{"compound": "Ag14 Ba2 Pd3(112̄0)", "space_group": "No. 166", "method": "r2SCAN", "surface energy [J/m2]": 0.92}